First-principles data

FeSi2 (space group P4/mmm), randomly placed Fe vacancies, 6.2 per 100 lattice sites, or 19% of the Fe sites, atoms at rest, averaged over directions
functional: LDA + Kubo-Greenwood on PBEsol geometries
remark: not checked against measurements; may be somewhat high, as the method gives the perfect crystal a resistivity too; the host has few or slow carriers, so it may be off severalfold
residual resistivity: 201 μΩ cm
residual resistivity per defect concentration: 32 μΩ cm per % of sites

titanium (Ti) (space group P63/mmc), B atoms randomly occupying interstitial sites, mean over directions with stationary atoms, 12.0 defects for every 100 sites of the host lattice
functional: r2SCAN + Kubo-Greenwood on PBEsol geometries
remark: not checked against measurements; the lattice partly rebuilt itself on relaxing; a cell changed shape, which a film might not allow
residual resistivity: 189 μΩ cm
residual resistivity per defect concentration: 16 μΩ cm per % of sites

cobalt (Co) (space group P63/mmc), random distribution of P on the Co sublattice, 3.1 for every 100 sites of the host lattice, starting from ferromagnetic order, stationary atoms, mean over transport directions, conductivities of both spins summed
functional: r2SCAN + Kubo-Greenwood on PBEsol geometries
remark: not checked against measurements; spin mixing could raise it; this functional tends to overestimate metals' moments
residual resistivity: 33.2 μΩ cm
residual resistivity per defect concentration: 11 μΩ cm per % of sites

titanium nitride (TiN) (space group Fm-3m), random distribution of O on the N sublattice, c = 12.0/100 per lattice site, or 24% relative to N sites only, static ions, directional average
functional: LDA + Kubo-Greenwood on PBEsol geometries
remark: not checked against measurements
residual resistivity: 34.8 μΩ cm
residual resistivity per defect concentration: 2.9 μΩ cm per % of sites